{"compound": "Ge2LaPd2", "space_group": "No. 139", "method": "LDA", "density of states within about 0.2 eV of the Fermi level [states/eV per atom]": 0.576}
{"compound": "TaNb2C3", "space_group": "Immm", "system": "on the lattice of TaNb2N3", "method": "optB88-vdW", "density of states within about 0.2 eV of the Fermi level [states/eV per atom]": 0.321}
{"compound": "HfTiGe2", "space_group": "Pmma", "system": "-2.4% uniaxial strain along [001]", "method": "PBE", "density of states within about 0.2 eV of the Fermi level [states/eV per atom]": 0.488}
{"compound": "CaPd5", "space_group": "No. 191", "system": "strained +2.25% in shear between [11-20] and [0001]", "method": "PBEsol", "density of states within about 0.2 eV of the Fermi level [states/eV per atom]": 0.852, "energy relative to the unstrained cell [meV/atom]": 1.629, "shear stress [GPa]": 1.318}
{"compound": "CoNi2Si6", "space_group": "No. 139", "system": "strained +2.25% in shear between [001] and [100]", "method": "PBE", "density of states within about 0.2 eV of the Fermi level [states/eV per atom]": 0.173, "energy relative to the unstrained cell [meV/atom]": 2.058, "shear stress [GPa]": 2.225}
{"compound": "PtSi4Ti3", "space_group": "No. 6", "system": "uniaxial strain ∥ [001]: -1.5%", "method": "r2SCAN", "density of states within about 0.2 eV of the Fermi level [states/eV per atom]": 0.566, "energy relative to the unstrained cell [meV/atom]": 1.041, "uniaxial stress, positive in tension [GPa]": -1.340}
{"compound": "CoAg", "space_group": "Cmmm", "method": "revTPSS", "density of states within about 0.2 eV of the Fermi level [states/eV per atom]": 0.752, "mean Fermi velocity [10⁵ m/s]": 4.187, "spin polarisation near the Fermi level [%]": -62.98, "largest spin moment on one atom [μB]": 1.825}
{"compound": "AsBrNi2", "space_group": "No. 187", "system": "at 15 GPa", "method": "WC", "density of states within about 0.2 eV of the Fermi level [states/eV per atom]": 0.494, "mean Fermi velocity [10⁵ m/s]": 4.261}
{"compound": "Zr4CdGeC2", "space_group": "P-6m2", "method": "PBEsol", "density of states within about 0.2 eV of the Fermi level [states/eV per atom]": 0.509}
{"compound": "Mg2Pb", "space_group": "No. 225", "system": "at 8 GPa", "method": "MS2", "density of states within about 0.2 eV of the Fermi level [states/eV per atom]": 0.078}
{"compound": "GaTe", "space_group": "No. 221", "method": "PW91", "remark": "doubtful", "density of states within about 0.2 eV of the Fermi level [states/eV per atom]": 0.601}
{"compound": "Hf5NO4", "space_group": "No. 166", "system": "using the Hf5C4N cell parameters", "method": "PBEsol", "density of states within about 0.2 eV of the Fermi level [states/eV per atom]": 0.444}